DFT results

According to DFT (PBEsol), the neutral Hf vacancy (V_Hf) in hexagonal HfFePd6 (space group P63/mmc, #194) (supercell of 32 atoms) has a density of states N(E) averaged over approximately EF ± 0.4 eV of 0.816 states/eV per atom, a spin polarization around the Fermi energy of -14.73 %, a net spin magnetic moment per cell of 16 Bohr magnetons and a maximum site-projected spin moment of 3.372 Bohr magnetons.
At the DFT (PBEsol) level, SnSi3C2Ge2 (space group Pm) shows a density of states N(E) averaged over approximately EF ± 0.4 eV of 0.100 states/eV per atom.
At the GAM level, monoclinic Ba2Sr8Mg (space group C2/m, #12) shows a density of states N(E) averaged over approximately EF ± 0.4 eV of 1.414 states/eV per atom.
At the HSE06 hybrid DFT level, C15 TiCo2 (space group Fd-3m) shows a density of states N(E) averaged over approximately EF ± 0.4 eV of 0.909 states/eV per atom.
According to HSE06 hybrid DFT, Te substituting for P in MgNiP (space group P63/mmc) (1 in 8) has a density of states N(E) averaged over approximately EF ± 0.4 eV of 0.349 states/eV per atom.
According to r2SCAN meta-GGA, a Lu-on-Ti substitution (Lu_Ti) in trigonal TiCoSi (space group P31m, #157) (1 out of 9) has a density of states N(E) averaged over approximately EF ± 0.4 eV of 0.622 states/eV per atom.
At the HSE06 hybrid DFT level, tetragonal CuFeCo4Se8 (space group I-4m2, #119) (remark: not the ground state) shows a density of states N(E) averaged over approximately EF ± 0.4 eV of 0.203 states/eV per atom, a spin polarization around the Fermi energy of 25.54 % and a maximum site-projected spin moment of 3.337 Bohr magnetons.
At the r2SCAN+D3(BJ) level, a neutral Te-on-Cu antisite (Te_Cu) (11-fold site) in monoclinic dicopper telluride (space group C2/m, #12) (supercell of 24 atoms) shows a density of states N(E) averaged over approximately EF ± 0.4 eV of 0.267 states/eV per atom.
At the HSE06 hybrid DFT level, a Bi-on-Sc substitution (Bi_Sc) (next to 3 Se) in orthorhombic Sc7Co2Se2 (space group Imm2, #44) (1 out of 21) shows a density of states N(E) averaged over approximately EF ± 0.4 eV of 0.472 states/eV per atom.
According to HSE06 hybrid DFT, a Cu-on-Mg substitution (Cu_Mg) in monoclinic MgAuAg3 (space group C2/c, #15) (1 out of 6) has a density of states N(E) averaged over approximately EF ± 0.4 eV of 0.228 states/eV per atom.
According to HISS, a N-on-C substitution (N_C) (next to 6 Zr) in trigonal ZrTaCSn (space group P-3m1, #164) (1 out of 8) has a density of states N(E) averaged over approximately EF ± 0.4 eV of 0.306 states/eV per atom.
At the HSE06 hybrid DFT level, monoclinic Sc3Ta2NbC6 (space group C2/m, #12) shows a density of states N(E) averaged over approximately EF ± 0.4 eV of 0.107 states/eV per atom.
According to r2SCAN+SOC, an In-on-Ag substitution (In_Ag) (6-fold site) in rhombohedral Zr3Ag3S8 (space group R-3m, #166) (1 out of 6) has a density of states N(E) averaged over approximately EF ± 0.4 eV of 0.043 states/eV per atom.
According to N12, an Al-on-Co substitution (Al_Co) in cubic NbRuCo4 (space group F-43m, #216) (1 out of 16) has a density of states N(E) averaged over approximately EF ± 0.4 eV of 1.421 states/eV per atom, a spin polarization around the Fermi energy of -38.43 %, a net spin magnetic moment per cell of 19.86 Bohr magnetons and a maximum site-projected spin moment of 1.297 Bohr magnetons.
At the mBEEF level, a Pb-on-Sb substitution (Pb_Sb) in hexagonal ordered HfSb0.25As0.5P0.25 (space group P-6m2, #187) (1 out of 4) shows a density of states N(E) averaged over approximately EF ± 0.4 eV of 0.308 states/eV per atom.
According to TM, RuPt4 (space group I4/m) has a density of states N(E) averaged over approximately EF ± 0.4 eV of 1.342 states/eV per atom.
According to DFT-LDA, Ca4SnP (space group P4/mmm) has a density of states N(E) averaged over approximately EF ± 0.4 eV of 0.522 states/eV per atom.
At the DFT-LDA level, Sn substituting for Si in β-ZrSi (space group Cmcm) (1 in 12) shows a density of states N(E) averaged over approximately EF ± 0.4 eV of 0.366 states/eV per atom.
At the r2SCAN+D3(BJ) level, Bi2Te3-type indium sesquitelluride (space group R-3m, #166) shows a density of states N(E) averaged over approximately EF ± 0.4 eV of 0.290 states/eV per atom.
At the vdW-DF2 level, Ti substituting for Sc in ScZrRh2 (space group P4/mmm) (1 in 8) shows a density of states N(E) averaged over approximately EF ± 0.4 eV of 0.899 states/eV per atom.
According to LDA+SOC, 1T-vanadium(IV) sulfide (space group P-3m1, #164) has a density of states N(E) averaged over approximately EF ± 0.4 eV of 0.702 states/eV per atom and a maximum site-projected spin moment of 0.001 Bohr magnetons.
At the HSE06 hybrid DFT level, SrCa2YPt (space group P2/m) shows a density of states N(E) averaged over approximately EF ± 0.4 eV of 0.657 states/eV per atom.
According to BEEF-vdW, monoclinic ordered Hf0.5Ti1.5CoAu (space group Cm, #8) has a density of states N(E) averaged over approximately EF ± 0.4 eV of 0.888 states/eV per atom.
According to r2SCAN+rVV10, the neutral Sn vacancy (V_Sn) (next to 8 In and 4 Sn) in tetragonal In4Sn5 (space group I4/mmm, #139) (supercell of 27 atoms) has a density of states N(E) averaged over approximately EF ± 0.4 eV of 0.457 states/eV per atom.
According to DFT (PBEsol), hexagonal Sc6OsTe2 (space group P-62m, #189) has a density of states N(E) averaged over approximately EF ± 0.4 eV of 0.932 states/eV per atom.
At the DFT (PBEsol) level, the neutral Ru vacancy (V_Ru) (site 1 of 2) in cubic Ti6Ru7Al16 (space group Fm-3m, #225) (supercell of 29 atoms) shows a density of states N(E) averaged over approximately EF ± 0.4 eV of 0.725 states/eV per atom.
According to DFT (PBEsol), a neutral Cr-on-vanadium antisite (Cr_V) in cubic TiVCrMn (space group F-43m, #216) (supercell of 32 atoms) has a density of states N(E) averaged over approximately EF ± 0.4 eV of 1.125 states/eV per atom.
At the DFT (PBEsol) level, Ti substituting for Si in YSi2 (space group P6/mmm) (1 in 24) shows a density of states N(E) averaged over approximately EF ± 0.4 eV of 0.525 states/eV per atom.
According to r2SCAN meta-GGA, a Hf-on-Nb substitution (Hf_Nb) (site 1 of 3) in trigonal Nb3WSi2C6 (space group P3m1, #156) (1 out of 9) (remark: doubtful: the average over energy may be far from the value at the Fermi level itself, and can even change the other way) has a density of states N(E) averaged over approximately EF ± 0.4 eV of 0.391 states/eV per atom.
At the DFT-LDA level, a Pb-on-Mo substitution (Pb_Mo) in beta-molybdenum diboride (space group R-3m, #166) (1 out of 8) shows a density of states N(E) averaged over approximately EF ± 0.4 eV of 0.303 states/eV per atom.
At the DFT (PBEsol) level, an As-on-Bi substitution (As_Bi) (next to 8 Bi and 4 Ca) in tetragonal CaLaBi6 (space group P4/mmm, #123) (1 out of 24) shows a density of states N(E) averaged over approximately EF ± 0.4 eV of 0.551 states/eV per atom.
According to r2SCAN meta-GGA, a neutral Nb self-interstitial (Nb_i) in rhombohedral NbMoSe4 (space group R3m, #160) (supercell of 24 atoms) (remark: doubtful: the average over energy may be far from the value at the Fermi level itself, and can even change the other way) has a density of states N(E) averaged over approximately EF ± 0.4 eV of 0.406 states/eV per atom.